compound  space group  case  theory  formation enthalpy [eV per atom]  experiment
Ni₂CoTi  Amm2, #38  -  r2SCAN meta-GGA  -0.34  -
AlZnSbTe  R3m, #160  -  r2SCAN meta-GGA  -0.41  -
HfGe  Pnma, #62  -  r2SCAN meta-GGA  -0.69  -
scheelite-type ZnCaF₄  -  -  r2SCAN meta-GGA  -3.40  -
SnSc₂C MAX phase  -  -  r2SCAN+rVV10  -0.82  -
ZrCa₂Si₄O₁₂  P2₁/m, #11  -  r2SCAN meta-GGA  -3.27  -
Pd₂Ti₃  P4/mmm, #123  -  r2SCAN meta-GGA  -0.44  -
Hf2MnSi2  P4/mbm  -  r2SCAN meta-GGA  -0.72  -
PdRh₈  I4/mmm, #139  -  r2SCAN meta-GGA  0.04  -
Cu₃PO₄  P3̄m1, #164  -  r2SCAN meta-GGA  -1.26  -
FeAs₂O₆  P3̄1m, #162  -  r2SCAN+U  -1.50  -
GdBO₃  C2/c, #15  -  r2SCAN meta-GGA  -3.31  -
SrLi₂SiO₄  P3₁21, #152  -  r2SCAN meta-GGA  -2.90  -
Nb5B6  Cmmm  -  r2SCAN meta-GGA  -0.84  -
Mo₂ScO₆  P2₁/c, #14  -  r2SCAN meta-GGA  -2.58  -
ordered Sr₁.₂₅Ca₀.₇₅Si  Pm, #6  -  LAK  -0.44  -
Zr3AsTe3  P63/m  -  r2SCAN meta-GGA  -1.15  -
Ra5Sb2O2  P4/mmm  -  r2SCAN+rVV10  -1.82  -
RhLuGe  Pnma, #62  -  r2SCAN+rVV10  -1.06  -
SiTeS  C2/m, #12  -  r2SCAN meta-GGA  -0.40  -
La₂Si₃O₉  P6₃/m, #176  -  r2SCAN+rVV10  -3.38  -
ordered Cd₀.₂₅Zn₀.₇₅S  P4̄3m, #215  -  HSE06 hybrid DFT  -0.91  -
TlLiCs₂F₆  Fm3̄m, #225  -  r2SCAN meta-GGA  -2.68  -
Sc2WC2  C2/c  -  r2SCAN meta-GGA  -0.57  -
Cr₃KS₅  C2/m, #12  -  r2SCAN meta-GGA  -1.18  -
ZnTe  F-43m  -  r2SCANh  -0.62  formation enthalpy = -30 kcal/mol (298 K)
MoYC₂  Pnma, #62  -  DFT (PBEsol)  -0.33  -
Cr2(PO4)(P2O7)  C2/c  -  r2SCANh  -2.35  -
Co₃Si  P6₃/mmc, #194  no spin  r2SCAN meta-GGA  -0.07  -
Au3PSe4  P-3m1  -  r2SCAN meta-GGA  -0.01  -
MgBa₂H₆  P3̄m1, #164  -  r2SCAN+rVV10  -0.60  -
ZnCoSi2O6  C2/c  -  r2SCAN+U  -2.47  -